DFT results

one sulfur atom introduced into the amorphous Ti42Si8N50 structure, averaged over cells, excluding ZPE / RPBE on rescaled r²SCAN geometries (remark: not checked against measurements; the glass itself settled at a site, which makes this unsure; a most stable site has a host atom moved to another place, and a lower one may have been missed; a cell of the glass isn't fully settled; the settled glass's own saddles weren't calculated, which makes the barrier unsure; a site's energy may be too low, if the glass itself settled; for H in metallic glasses such barriers are mostly above the measured ones; a learned potential made the glass) / E_a for diffusion 3.50 eV
one fluorine atom introduced into the amorphous Ta36Si14N50 structure, in one cell, at the highest saddle of the easiest endless path, with nearby atoms Si 2.05, Ta 2.23, Ta 2.23, N 2.27, Ta 2.57 Å away, without zero-point energy / RPBE on rescaled r²SCAN geometries (remark: not checked against measurements; a cell of the glass isn't fully settled; the settled glass's own saddles weren't calculated, which makes the barrier unsure; a most stable site has a host atom moved to another place, and a lower one may have been missed; for H in metallic glasses such barriers are mostly above the measured ones; a learned potential made the glass) / E_a for diffusion 2.36 eV
one carbon atom introduced into the amorphous Ta4N structure, in one cell, at the highest saddle of the easiest endless path, with nearby atoms Ta 2.03, Ta 2.04, Ta 2.25, Ta 2.26, Ta 2.28 Å away, without zero-point energy / RPBE on rescaled r²SCAN geometries (remark: not checked against measurements; the glass itself settled at a site, which makes this unsure; for H in metallic glasses such barriers are mostly above the measured ones; a learned potential made the glass) / E_a for diffusion 2.21 eV
one carbon atom introduced into the amorphous Ti35Si22N43 structure, averaged over cells, excluding ZPE / RPBE on rescaled r²SCAN geometries (remark: not checked against measurements; a most stable site has a host atom moved to another place, and a lower one may have been missed; a site's energy may be too low, if the glass itself settled; a cell of the glass isn't fully settled; the settled glass's own saddles weren't calculated, which makes the barrier unsure; for H in metallic glasses such barriers are mostly above the measured ones; a learned potential made the glass) / E_a for diffusion 2.47 eV
one argon atom introduced into the amorphous TiSi structure, in one cell, at the highest saddle of the easiest endless path, with nearby atoms Ti 2.34, Ti 2.40, Ti 2.45, Si 2.68 Å away, without zero-point energy / PBEsol on rescaled r²SCAN geometries (remark: not checked against measurements; a site's energy may be too low, if the glass itself settled; a most stable site has a host atom moved to another place, and a lower one may have been missed; the chain of hops may not join up in DFT; for H in metallic glasses such barriers are mostly above the measured ones; a learned potential made the glass) / E_a for diffusion 2.63 eV
one oxygen atom introduced into the amorphous Ni55W45 structure, one cell, highest-energy saddle of the lowest-barrier percolating path, nearby atoms: Ni 1.85 Å, W 2.01 Å, W 2.10 Å, W 2.25 Å, ZPE omitted / r²SCAN (remark: not checked against measurements; the glass itself settled at a site, which makes this unsure; a cell of the glass isn't fully settled; the settled glass's own saddles weren't calculated, which makes the barrier unsure; a most stable site has a host atom moved to another place, and a lower one may have been missed; for H in metallic glasses such barriers are mostly above the measured ones; a learned potential made the glass) / E_a for diffusion 2.12 eV
an extra Cl atom in amorphous W4N, in one cell, at the highest saddle of the easiest endless path, with nearby atoms W 2.33, W 2.39, W 2.47, W 2.52, N 2.60, W 2.71, W 2.97 Å away, without zero-point energy / PBEsol on rescaled r²SCAN geometries (remark: not checked against measurements; a most stable site has a host atom moved to another place, and a lower one may have been missed; an unconverged hop may be higher; for H in metallic glasses such barriers are mostly above the measured ones; a learned potential made the glass) / E_a for diffusion 3.15 eV